Within HSE06, V migration by the interstitial mechanism in BN (hexagonal, charge +2, unpaired electrons: 3) (remark: this method missed its lab check) is found to have a migration barrier (within the (0 0 1) plane) of 1.54 eV. V on Sn's site in Cd2Sn2AsP3 [C2] was studied in r2SCAN+rVV10 with HSE06 band edges, where its transition level above valence band (+1/0) equals 0.14 eV, its transition level below conduction band (+1/0) equals 0.83 eV, its transition level above valence band (0/-1) equals 0.67 eV and its transition level below conduction band (0/-1) equals 0.30 eV. Within HSE06, a (001)-oriented double perovskite LiLa2IrO6 surface (terminated by 2 O, with LiIr beneath, from the bulk band edges) is found to have an ionization energy of 6.84 eV. Within r2SCAN with HSE06 band edges, the point defect Cl_O in In2Ti2O7 [C2/m, #12] (crystallographic position 8j, x/a = 0.23, y/b = 0.17, z/c = 0.21) (remark: further charges may be stable) is found to have an emission width at 300 K (hole capture at charge 0) of 0.65 eV. Within r2SCAN+U, the (100) surface of Ni4Nb2O9 [Pbcn] (ending in Ni2O2 over O) is found to have an empty surface states below conduction bottom of 0.52 eV and a tensile surface stress averaged over directions of 0.0 N/m. The (001) surface of YIrSi3 [I4mm] (ending in half a plane of Y over Ir) was studied in r2SCAN, where its work function equals 3.00 eV. Within HSE06, a (001)-oriented Mg2CdZn2Te5 surface [I-4m2, #119] (terminated by half a layer of Zn, with Te and Cd beneath, from the bulk band edges) is found to have an ionization energy of 5.70 eV. Within r2SCAN, an Al_Y-Ca_Y pair in cubic Y2O3 (remark: the host may rearrange around Al_Y–Ca_Y(+1)) is found to have a binding energy (positive if they attract) (Al_Y(+2) + Ca_Y(-1) → Al_Y–Ca_Y(+1)) of 0.77 eV. A Pt_Si-Si_i pair in diamond cubic Si was studied in r2SCAN (remark: Pt_Si–Si_i(+1) has rearranged away from the named sites; Pt_Si–Si_i(0) has rearranged away from the named sites), where its transition level above valence band (+1/0) equals -0.07 eV. Within r2SCAN with HSE06 band edges, Sn on In's site in InAlN2 [I-42d] is found to have a transition level above valence band (+1/0) of 2.51 eV and a transition level below conduction band (+1/0) of 0.03 eV. A random alloy of Cr0.75Ta2.25B4 [Immm] was studied in r2SCAN, where its volume equals 9.9 Å³/atom. Within HSE06, a (001)-oriented Ag2Ga2Se3S surface [C2, #5] (Ag-terminated, with Se beneath, from the bulk band edges) is found to have an electron affinity of 4.27 eV. Within HSE06, a (11-20)-oriented Ba3Sr3As2P4 surface [P-62m, #189] (terminated by half a layer of Sr, with 2 Ba beneath, from the bulk band edges) is found to have an electron affinity of 1.70 eV. Within r2SCAN with HSE06 band edges, the point defect O_i in RbLaW2O8 [C2/m, #12] (defect formation energy minimized over growth conditions) is found to have a formation energy with Fermi level at valence band top (charge +2) of 0.60 eV, a formation energy with Fermi level at valence band top (charge +1) of 1.03 eV, a formation energy with Fermi level at valence band top (charge 0) of 2.32 eV, a formation energy with Fermi level at valence band top (charge -1) of 5.38 eV and a formation energy with Fermi level at valence band top (charge -2) of 8.22 eV. a (01-1)-oriented Mn3Nb(PO4)4 surface [P1, #1] (terminated by half a layer of O, with Mn beneath, from the bulk band edges) was studied in r2SCAN+U, where its electron affinity equals 4.32 eV. Zr on Lu's site in Lu2O3 [Ia-3] (site 8a at 0 0 0, in the growth that favours it most) was studied in r2SCAN with HSE06 band edges (remark: further charges may be stable), where its formation energy with Fermi level in mid gap equals -1.48 eV.